DFT results

Within DD-r²SCAN, a vacancy on the hafnium sublattice adjacent to a hydrogen interstitial in baddeleyite-type HfO2 (spin magnetic moments of 0 and 1 μB in charge states +1 and 0, respectively, metastable in charge state 0) (remark: a lower electronic state was found; the carrier changes its orbital on the way; one vibration describes it poorly; from an extrapolated curve; such barriers missed their lab check, and real ones can be far lower) is found to have a ΔEb for electron capture, q = +1 (classical, from potential energy curves along the configuration coordinate) of 0.00 eV.
Within r²SCAN+rVV10//rev-vdW-DF2, SiH3Cl on Si-terminated Mo3Si(110) with 7.4 Br atoms per nm² preadsorbed (supercell area of 1.35 nm²) (remark: the same calculation in rev-vdW-DF2 missed its lab check on clean surfaces) is found to have an energy of adsorption (negative = exothermic) of -0.27 eV.